r2SCAN run on O vacancy with added H near the amorphous SiO2/amorphous InGaZnO4 interface, 1.3 angstroms inside the InGaZnO4 (amorphous) from interface 1 (remark: one site in one model; the passivant doesn't stay bonded at the defect; includes a wider rearrangement of the stack; not checked against measurements) finished: binding energy of H relative to a free H atom (positive if bound), charge state +1 before and after binding = 3.67 eV
r2SCAN run on O vacancy with added H near the amorphous Al2O3/amorphous InGaZnO4 interface, 1.4 angstroms inside the Al2O3 (amorphous) from interface 2 (remark: one site in one model; a nearby site is lower; a lower state of another sort isn't counted; a lower structure may be missing; the passivant doesn't stay bonded at the defect; includes a wider rearrangement of the stack; its depth differs with its charge; not checked against measurements) finished: binding energy E_b referenced to an isolated H atom, positive for a bound state, for the Fermi level at the valence band maximum of amorphous InGaZnO4 = 4.21 eV, binding energy of H relative to a free H atom (positive if bound), Fermi level at midgap of amorphous InGaZnO4 = 3.45 eV, energy released on binding a free H atom, with the Fermi level at the conduction-band minimum of amorphous InGaZnO4 = 2.70 eV
HISS run on C_Si + H near the 4H-SiC/SiO2 interface (polar faces), Si-face (0001) 4H-SiC under study at interface 1 with SiO2, defect depth 5.8 Å in the 4H-SiC (remark: one site in one model; not checked against measurements) finished: binding energy relative to an isolated H atom with the Fermi level at the conduction band minimum of 4H-SiC (positive = bound) = 2.55 eV
HSE06 run on silicon dangling bond with three silicon neighbors after hydrogen addition, close to the interface of HfO2 with Si(001), in the silicon layer, 0.7 Å away from interface 2 with HfO2, bottom (001) face (remark: one site in one model; a lower structure may be missing; this method missed its lab check) finished: binding energy of H relative to a free H atom (positive if bound), charge state 0 before and after binding = 3.42 eV, binding energy E_b with respect to a free H atom (E_F at the Si VBM, E_b > 0 if bound) = 3.42 eV, BE relative to gas-phase atomic H (E_F = (E_C + E_V)/2 of Si, positive = favorable binding) = 2.91 eV, binding energy relative to an isolated H atom with the Fermi level at the Si conduction band minimum (positive = bound) = 2.35 eV